DFT (r2SCAN) run on CdIn2GeN4 [I-42m] finished: calculated band gap volume deformation potential = -3.78 eV, bandgap shift per unit pressure = 25.2 meV per GPa, calculated change in the minimum direct gap per unit volumetric strain = -3.78 eV